Calculated properties

crystal  symmetry  method  formation energy referenced to the I4̄2m phases of MgCdZn₂Te₄ and MgHgZn₂Te₄ [meV per atom]
Mg₂CdHgZn₄Te₈  Amm2  HSE06  -0.010